Simulation summary

compound	symmetry	case	theory	remark	result
Al2PBr	Pmn21	-	PBEsol	-	density 2.560 g/cc; mean NN distance 2.367 angstrom; unit cell dimension a 3.827 angstrom; b 5.862 angstrom; cell parameter along the c axis 9.530 angstrom; average distance between Al and its 4 nearest neighbours 2.490 angstrom
In2SeS	-	sheet, two layers, turned 180°, S over Se	r2SCAN+D3(BJ)	-	interlayer binding energy of the bilayer 0.152 J m⁻²
TaVNb2As2P2	Pmm2	superlattice with a 1 + 1 repeat	PBEsol	-	volume 15.7 Å³ per atom
GdYO3	P3m1	-	PBEsol	-	density 7.203 g/cc; mean NN distance 2.278 angstrom; unit cell dimension a 3.671 angstrom; cell parameter along the c axis 5.809 angstrom; average distance between Y and its 7 nearest neighbours 2.366 angstrom
Sr2Ca2As2O	I4/mmm	superlattice with a 1 + 1 repeat	MACE-MPA-0+D3(BJ) (machine-learned potential)	-	Hill shear modulus 33.13 GPa; VRH Young's modulus 82.96 GPa; c11 123.2 GPa; c12 20.15 GPa; c13 30.67 GPa; c33 94.29 GPa
BAlSbAs	Pm	superlattice with a 1 + 1 repeat	PBEsol	-	density 4.749 g/cc; mean NN distance 2.250 angstrom; unit cell dimension a 6.517 angstrom; b 3.813 angstrom; cell parameter along the c axis 6.599 angstrom; angle between the a and c axes of the conventional cell 90.09 °
ordered PbCdSeTe0.5S0.5	Pc	superlattice with a 2 + 2 repeat	r2SCAN	-	density 7.262 g/cc; mean NN distance 2.802 angstrom; unit cell dimension a 7.450 angstrom; b 8.429 angstrom; cell parameter along the c axis 7.440 angstrom; angle between the a and c axes of the conventional cell 110.5 °
Cd2MnNiO4	P3m1	1 + 1 superlattice	optB88-vdW	not the ground state; doubtful: it includes the strain energy of another functional's geometry	formation energy per atom -1.16 eV per atom
ZrSSe	-	two-dimensional structure, 2L, θ = 180°, S atop Zr	r2SCAN+rVV10	-	interlayer binding energy of the bilayer 0.257 J m⁻²
InTe (indium monotelluride)	-	two-dimensional structure, two monolayers in the same orientation, tellurium above tellurium	LDA	-	VBM depth below vacuum 5.25 eV
YBiSc2O6	P-3m1	superlattice with a 1 + 1 repeat	PBEsol	doubtful: it includes the strain energy of another functional's geometry	formation energy per atom -3.05 eV per atom
In2Ga4AsPSb4	P3m1	superlattice with a 2 + 2 repeat	PBE+D3	-	formation energy per atom -0.19 eV per atom